[HSE06 on r2SCAN geometries] magnesium oxide (space group No. 225), Mg recoil, 74 eV transferred to an atom coordinated to 6 O, single event, 184 atoms per cell, 0 K, initial momentum along [-1 -0.88 -0.23], 42° off the direction to a bonded atom, Mg lying 2.9 Å downrange at a lateral offset of 0.6 Å (remark: not checked against measurements; may depend on the cell's size, as an interstitial ended nearer an image of its vacancy): energy stored in the relaxed damage = 9.79 eV
[RPBE on r2SCAN geometries] diniobium nitride (space group No. 162), titanium in an interstitial position (remark: not checked against measurements): solution energy (against bulk Ti) = 5.91 eV
[TASK on r2SCAN geometries] Mo-substituted In2O3 (Ia-3, 1.56% of In atoms replaced, dopant density 4.8×10²⁰ cm⁻³), ordered array of neutral impurities, 6 nearest-neighbor O, pure host's r2SCAN lattice, local symmetry -3, spin-orbit coupling neglected (remark: the same calculation in HSE06 missed its lab check; another form is close in energy, and other methods may prefer it; dopant states pin the Fermi level, so the carrier count is an estimate): calculated change in the band gap on doping (between the host-like band edges) = 0.074 eV
[r2SCAN molecular dynamics] initially bare Cu(110), then modified (added Br: 5.6 per nm²), recoil ejection of Br from the surface, kick along the outward normal to the Br atom, which has 2 Br-Cu bonds to the surface and is outermost, 0.72 nm² cell at 0 K, one trajectory after a recoil of 3.989 eV: greatest force pulling the Br back = 2.03 eV/Å, rise of the Br at the greatest force = 0.60 Å, angle of its flight from the normal (as the Br comes clear) = 0 degrees, kinetic energy of its lateral motion (as the Br comes clear) = 0.00 eV, kinetic energy of the slab (as the Br comes clear) = 0.15 eV, largest displacement in the slab (as the Br comes clear) = 0.25 Å
[DFT-PBEsol] wurtzite AlN with 16.7% Zn and 16.7% Si on the cation sublattice, (0001) epitaxial film, biaxial strain of +1%, alloy modelled by one Al32Zn8Si8N48 SQS, spatially uniform P reversal passing through hexagonal BN-like layers (remark: the same calculation in r2SCAN+rVV10 missed its lab check; real films switch at far lower fields): intrinsic coercive field from the path's steepest slope (forward) = 35.0 MV/cm, intrinsic coercive field from the path's steepest slope (backward) = 35.0 MV/cm
[r2SCAN+rVV10] H-Ge(111) surface with each top Ge atom singly terminated, etch step (*Ge)SiI3 + HF(g) → *GeH + SiI3F(g) (HF breaking the last Si-Ge back bond), 1.25 nm² surface cell (remark: its k-points omit Γ, so the gap may be too wide): lowest unoccupied level of the slab (after the step, with any gaseous product gone, relative to vacuum) = -3.20 eV
[DFT-r2SCAN] gallium nitride, fluorine in an interstitial position neighboring substitutional zinc on the gallium site, charge -1, Cs symmetry, local vibrational mode: the 3rd highest of 6, mostly of atoms other than the defect's F (remark: may lie within the host's longitudinal optical band): harmonic wavenumber = 755 cm-1
[r2SCAN on PBEsol geometries] gold (space group No. 225), Au interstitial at the 1/2⟨110⟩ edge dislocation, 1/2⟨110⟩(111) slip system, dislocation line along ⟨112⟩, one defect every 10.0 Å along the dislocation (remark: this method missed its lab check in other metals; may not be converged with the cell's size): binding energy to the dislocation (positive if they attract) = 1.92 eV
[HISS] a regular Si-Ge bond near the interface of SiO2 on Ge(001), 0.2 Å into the amorphous SiO2 from interface 2, total charge +1, reaction: Si-H-Ge → Si-Ge + H on a nearby anion (remark: one path at one site in one model; an end point may not be fully relaxed; more than one step, with one saddle converged; the path dips below its end; the products have a lower arrangement; not checked against measurements): reverse barrier = 0.95 eV
[optB88-vdW//rev-vdW-DF2] reaction Al(N(CH3)2)2(iPr-amd)* → Al(N(CH3)2)2* + iPr-amd* on Al/Cu-terminated η2-CuAl(001) (axes b < c < a), iPr-amd: N,N'-diisopropylacetamidinate (remark: this method puts whole depositions too far uphill): reaction energy (each species adsorbed separately) = -0.76 eV
[r2SCAN+rVV10//rev-vdW-DF2] CH3CHCHC(CH3)O adsorbed on Al/Cu-terminated θ-CuAl2(101) (remark: the same calculation in rev-vdW-DF2 missed its lab check on binding energies): harmonic free energy of adsorption at 10 Pa (200 °C) = -0.73 eV, harmonic free energy of adsorption at 10 Pa (300 °C) = -0.44 eV, harmonic free energy of adsorption at 10 Pa (400 °C) = -0.15 eV
[DFT-HSE06] baddeleyite (zirconia), substitutional technetium on the zirconium site, charge 0, spin 3/2, about C1 symmetry, nucleus: Zr with 7 O at 2.06 to 2.29 Å, 3.36 Å from the atom with the most spin (remark: not checked against measurements): quadrupole coupling eQVzz/h of ⁹¹Zr = -27.3 MHz, field-gradient asymmetry η = 0.12
[optB88-vdW//rev-vdW-DF2] SiH3SiH2SiH2 adsorbed on the PF3-precovered Si-terminated Mo3Si(110) surface (3.7 PF3/nm²), surface cell area 1.35 nm² (remark: the same calculation in rev-vdW-DF2 missed its lab check on clean surfaces): formation energy (against SiH4(g) and H2(g)) = -1.08 eV
[DFT-HSE06] monoclinic HfO2 (space group P21/c), Sn on Hf's site next to interstitial Cu, charge +2, spin 1/2, about C1 symmetry, nucleus: Hf with 7 O at 2.04 to 2.23 Å and 1 Cu at 2.56 Å, 2.56 Å from the atom with the most spin (remark: hardly checked against measurements for such a metal; the isotropic part lacks core polarization): isotropic ¹⁷⁷Hf hyperfine coupling a = -5.40 MHz, axial ¹⁷⁷Hf hyperfine coupling b (A∥ = a + 2b) = -0.31 MHz
[DFT-r2SCAN] amorphous Ga-Zn-O with Ga:Zn = 1:1, O atom (neighbours Ga at 1.85 Å (which has 4 O), Ga at 1.86 Å (5 O), Zn at 2.00 Å (4 O); 1.65 Å from the defect) at an O vacancy (charge +2; the missing O was bonded to 2 Ga and 1 Zn; nearest metals Zn at 1.8 Å, Ga at 2.0 Å, Ga at 2.4 Å, Ga at 3.0 Å and Zn at 3.2 Å) (remark: such values missed their lab check; a learned potential made the glass): quadrupole coupling C_Q of ¹⁷O = 5.99 MHz, field-gradient asymmetry η = 0.58
[ωB97X-D3(BJ)] gas-phase protolysis Nb((CH3)3CN)(N(CH3)2)3 + CH3OH → Nb((CH3)3CN)(N(CH3)2)2(CH3O) + HN(CH3)2: reaction entropy at 298 K and 1 bar = 20.3 J/(mol K), zero-point contribution to the reaction enthalpy = 2.8 kJ/mol
[r2SCAN+rVV10] orthorhombic antimony trisulfide, substitutional ruthenium on the antimony site, at the 4c position, 5 × S at ⟨d⟩ = 2.70 Å (remark: this charge state isn't settled): distance from the Ru atom to its nearest neighbour, S (charge +2) = 2.18 Å, displacement of the Ru atom from the lattice site (charge +2) = 0.50 Å, distance from the Ru atom to its nearest neighbour, S (charge +1) = 2.23 Å, displacement of the Ru atom from the lattice site (charge +1) = 0.39 Å, distance from the Ru atom to its nearest neighbour, S (charge 0) = 2.26 Å, displacement of the Ru atom from the lattice site (charge 0) = 0.31 Å
[r2SCAN+rVV10] wurtzite GaN with Ca on 8.33% of the cation sites and Ti on 8.33% of the cation sites, (0001) film at 0% biaxial strain, one quasi-random Ga40Ca4Ti4N48 cell: mean Bader charge of Ga = 1.65 e, mean Bader charge of Ca = 1.45 e, mean Bader charge of Ti = 2.05 e, mean Bader charge of N = -1.67 e
[B3LYP-D4/C-PCM] intermediate in the aqueous oxidation of the Ge-Si bond of GeH3-SiH3 (a cluster model of SiGe) by H2O2 with NH3, 3 further explicit waters, etchant at 1 mol/L, its parts already together, multistep oxidation; at this point: with the bond whole: Ge-Si distance (bond to the leaving group) = 2.418 Å
[DFT-r2SCAN] α-quartz GeO2 (space group P3121), N on O's site next to N on O's site, charge 0: Bader charge of O (mean over 2 atoms 3.6 Å from the defect's centre) = -1.26 e, Bader charge of O (one atom 3.8 Å from the defect's centre) = -1.26 e, Bader charge of O (one atom 4.3 Å from the defect's centre) = -1.26 e, Bader charge of Ge (one atom 4.8 Å from the defect's centre) = 2.52 e, Bader charge of O (one atom 5.2 Å from the defect's centre) = -1.26 e, Bader charge of O (one atom 5.3 Å from the defect's centre) = -1.26 e
[HSE06 on r2SCAN geometries] a-In–Ga–Zn–O with cation ratio In:Ga:Zn = 1:3:6, O atom (bonded to 1 In, 2 Ga and 1 Zn; 3.91 Å from the defect) at interstitial H (charge -1; as H on metal; nearest metals Zn at 1.6 Å, Zn at 1.8 Å, Ga at 2.5 Å, Zn at 3.1 Å and Zn at 3.3 Å) (remark: such values missed their lab check; a learned potential made the glass; usually not the lowest form at this charge): quadrupole coupling C_Q of ¹⁷O = 3.40 MHz
[r2SCAN+rVV10] (001)-oriented ferroelectric PbZr0.5Ti0.5O3 film (P4mm) sandwiched between short-circuited nickel-terminated NiAl(001) electrodes, 16 cation planes thick, ending in (Zr,Ti)O2 below and PbO above, ordered alloy, CsCl-type NiAl strained to fit the film, abrupt single-domain model, polarized toward the top interface (remark: not checked against measurements): out-of-plane polarization in the film's middle as a share of the bulk's = 95 %
[HSE06//r2SCAN+rVV10] 4H-SiC(11-20) with 29.8 H per nm² adsorbed onto the initially bare surface, reaction H(g) → H(surface), 1.07 nm² surface cell (remark: r2SCAN+rVV10 missed its lab check on metals; a rebuilt layer, which a real surface needn't reach): mean reaction energy (from zero up to this coverage) = -2.92 eV
[HISS] interstitial carbon near the 4H-SiC(0001)/Al2O3 interface, 4.0 Å into a-Al2O3 from interface 2 (C-face 4H-SiC(000-1)/Al2O3), coordinated by 1 Al and 2 O in charge state +2, by 5 Al in charge state -4 (remark: one site in one model; a metastable level in HSE06; not converged with the cell's size; the same calculation in HSE06 missed its lab check): transition level above valence band of 4H-SiC (+2/+1) = 1.42 eV
[HSE06 on r2SCAN+rVV10 geometries] Gd,F-codoped polar orthorhombic Hf0.5Zr0.5O2 (Pca2₁) with Gd on 12.5% of cation sites and F on 6.25% of anion sites, stress-free boundary conditions, one quasirandom Hf14Zr14Gd4O60F4 simulation cell, whole-cell polarization switching that swaps polar and spacer layers (remark: 4f levels left out): calculated band gap (at the transition state) = 5.7 eV
[DFT-HSE06] substitutional N on an O site near the amorphous SiO2/amorphous InGaZnO4 interface, distance to interface 1 = 0.8 Å, in a-InGaZnO4, nearest neighbors 1 × Ga, 1 × In, 1 × Si (remark: one site in one model; the glass itself may hold the carrier; includes a wider rearrangement of the stack; not converged with the cell's size; an unsure charge correction; this method missed its lab check): transition level above valence band of amorphous InGaZnO4 (+5/-1) = 2.24 eV, transition level below conduction band of amorphous InGaZnO4 (+5/-1) = 0.39 eV, transition level above valence band of amorphous SiO2 (+5/-1) = 2.61 eV, transition level below conduction band of amorphous SiO2 (+5/-1) = 4.86 eV
[PBEsol on r2SCAN geometries] initially bare Si(100), with buckled dimers (p(2×2)), after adding 13.5 F per nm², one impact of a neutral 25 eV He atom, incident along the normal, on a line that passes 0.72 Å from F 1.0 Å above the top and 1.81 Å from Si 0.2 Å below the top, slab at 0 K, at the moment of the greatest force on the projectile (remark: not checked against measurements; one trajectory, not a mean): potential energy (relative to the slab at rest and the projectile far away) = 14.46 eV
[harmonic transition-state theory on optB88-vdW//rev-vdW-DF2] reaction Al(C2H5)3* → Al(C2H5)2* + C2H5* on Al-terminated γ-TiAl(110) precovered with 8.8 Cl per nm², surface cell area 1.37 nm² (remark: the same calculation in rev-vdW-DF2 missed its lab check on clean surfaces' barriers; the surface itself rearranges; the layer rearranges into a lower form than its reference; an adsorbed state may be short-lived; counts from the reactant's rearranged layer; the top may be too high, as its layer is in a higher form than the reactant's; the search may have missed a lower arrangement of the layer; may include a further rebuilding of the surface; the layer is metastable; may be too fast, as any rise to the separated fragments isn't counted): log10 of the forward rate constant in s⁻¹ (200 °C) = 6.8, log10 of the forward rate constant in s⁻¹ (300 °C) = 7.6, log10 of the forward rate constant in s⁻¹ (400 °C) = 8.2
[TASK on r2SCAN geometries] wurtzite CdS (P63mc) with Br on 1.39% of the S sites (2.8×10²⁰ cm⁻³), periodic array of neutral dopants, at the undoped r2SCAN+rVV10 lattice, no spin-orbit coupling (remark: the same calculation in HSE06 missed its lab check): Fermi level above the valence band edge = 3.325 eV, rise of the absorption edge = 0.632 eV, optical effective mass of the electrons = 0.332 m_e, unscreened plasma energy = 1.07 eV
[DFT-r2SCAN] added chlorine atom in amorphous Ti35Al15N50, mean of the model structures (remark: not checked against measurements; the glass itself settled at a saddle, which makes this unsure; a cell of the glass isn't fully settled; the settled glass's own saddles weren't calculated, which makes the barrier unsure; one hop may have a higher saddle; an unconverged hop may be higher; leaves out a cell with no converged saddle; a learned potential made the glass): zero-point correction to the activation energy of permeation (from Cl2 gas) = 0.03 eV
[harmonic transition-state theory on RPBE//rev-vdW-DF2] the reaction SiH3N(CH3)2* → N(CH3)2* + SiH3* on Si-terminated tetragonal MoSi2(112) precovered with 19.4 Mo per nm², 1.24 nm² cell (remark: the barrier may be too high, as the path starts above the reactants' lowest state; the surface itself rearranges; the layer rearranges into a higher form than its reference, and a lower one may exist; may be too fast, as any rise to the separated fragments isn't counted): log10 of the reaction probability per collision from the gas (300 °C) = 0.0
[r2SCAN-D4//ωB97X-D3(BJ)] ligand redistribution SiF(CH3)3(g) + Al(CH3)3(g) → Si(CH3)4(g) + Al(CH3)2F(g) (remark: not checked against measurements): activation enthalpy at 298 K (from separated reactants, singlet path) = 60.3 kJ/mol